Computed values

Cd4Te3S (Pmm2)
functional: r2SCAN+rVV10
crystal density: 5.62 g cm⁻³
E_hull (compound itself excluded from the hull): 21 meV atom⁻¹
E_coh: 2.55 eV per atom

ScNi4Ge2 (P4_2/mnm), point defect H_i
functional: DFT-r2SCAN
binding energy of an extra hydrogen atom to the host lattice: 0.00 eV
volume occupied by a single inserted H atom: 3.9 Å3
change in total magnetic moment of the cell on adding one H atom: 0.00 Bohr magnetons

Na3LiWO5 (P-1), (001) surface
functional: DFT-r2SCAN
specific surface energy: 0.59 J/m2

Sr4LaO(BO3)3 (Cm), (010) facet
functional: HSE06, as a correction to r2SCAN
remark: from the mean of two faces 0.4 eV apart; a learned potential puts a cut that couldn't be used 0.28 J/m² lower
electron affinity (EA) from the HSE06 hybrid functional: 0.43 eV
ionisation energy calculated with HSE06: 6.15 eV

BaPt(PO4)2 (C2/m)
functional: r2SCAN+rVV10
bulk elastic modulus: 78 GPa

Pr2Ir3Al (P6_3/mmc), (11-22) facet
functional: DFT-PBEsol
E_vac − EF: 3.56 eV

Ba3Sm2WO9 (P-3m1)
functional: DFT-r2SCAN
r2SCAN-calculated ε_inf: 4.33

Cd4Te6O13Cl6 (P-1), (011) facet
functional: r2SCAN+rVV10
specific surface energy: 0.53 J/m2

SbAsSe3 (Pnma)
functional: r2SCAN+D4
calculated difference between the minimum direct gap and the fundamental band gap of the freestanding monolayer: 0.25 eV
depth of the highest occupied state below the vacuum level in an isolated layer: 5.31 eV
vacuum level difference across the freestanding monolayer: 0.00 eV
calculated Eg(monolayer) − Eg(bulk): 0.35 eV
2D magnetization M2D of a freestanding layer: 0 μB per nm²

Co4Ir5 (Immm)
functional: DFT-r2SCAN
largest atomic magnetic moment: 1.91 Bohr magnetons
magnetic polarization J: 0.00 T
abs((N_↑ − N_↓)/(N_↑ + N_↓)) at EF: 0.00 %
energetic preference for ferromagnetism over the lowest-lying alternative ordering: -27 meV per magnetic atom

Ga2Si2O7 (C2/c), (100) facet
functional: DFT-r2SCAN
VBM depth below vacuum: 8.61 eV

Cs2SiF6 (Fm-3m)
functional: r2SCAN+rVV10
crystal density: 4.02 g cm⁻³
E_hull (compound itself excluded from the hull): -84 meV atom⁻¹
E_coh: 4.77 eV per atom